DFT results

a-HfO₂ with a surface OH coverage of 6.7 per nm², reaction O-H* + ZnEt2 → O-ZnEt* + C2H6 (ZnEt2 = diethylzinc) at a full inhibitor layer of butanethiol (bound by BuSH + OH* → C4H9S* + H2O; 3.3 per nm²), less one molecule per cell,, supercell area 1.19 nm², p_gas = 10 Pa; transition-state theory on r2SCAN+rVV10 (remark: not checked against measurements; one patch of a glass that a learned potential made; with estimated vibrations); activation energy for reaction out of the adsorbed state from the Arrhenius equation at 250 °C: 0.46 eV; log10(ν / s⁻¹) of the reaction out of the adsorbed state at 250 °C: 12.1; lg(k/s⁻¹) for the reaction starting from the adsorbed state, 250 °C: 7.7; lg(k_rev/s⁻¹), T = 250 °C: -4.5; Arrhenius activation energy for product desorption into the gas phase at 250 °C: 0.28 eV; lg(A/s⁻¹), desorption of the gaseous product, T = 250 °C: 14.6